Computed values

According to r2SCAN+rVV10, the etch step (*O)3SiF + CF4(g) → (*O)2SiF2 + *OCF3 (CF4 breaking the Si-O back bond) on OH-functionalized amorphous SiO2 at 4.1 OH/nm² (at the Si that starts bonded to F at 1.58, O at 1.60, O at 1.61 and O at 1.63 Å, whose 1.63 Å bond breaks, 1.45 nm² cell) (remark: one patch of a glass that a learned potential made; one site of one small amorphous model; the reference surface relaxed to a lower form; the surface is metastable, as it has a lower form) has a highest occupied level of the slab (before the step, relative to vacuum) of -8.30 eV, a lowest unoccupied level of the slab (before the step, relative to vacuum) of -2.08 eV and a change in the cell's outward dipole (at the transition state, from the surface before the step) of -0.17 e Å.